Simulation summary

We ran PBEsol on substitutional P at a Si site of the coincidence interface joining Si-terminated NiSi$_{2}$(111) to N-terminated TiN(111) (1 solute per 0.88 nm², 7:12 surface unit cell match, twist angle 10.9°, TiN strain -2.8% and -2.8%) (remark: not checked against measurements; an idealized interface, with no sites tried inside the TiN) and found that its E$_{seg}$,min (from a substitutional site in bulk NiSi$_{2}$, negative if bound) is -0.71 eV.